First-principles data

With DFT-LDA, we obtain for an isolated sheet of bismuth sulphide (Bi2S3) (on the lattice of Bi2Se3) an IP of 6.63 eV.
Calculations on an isolated sheet of ZrPtS2Se2 with HSE06@PBE (remark: doubtful) yield an IP of 6.28 eV.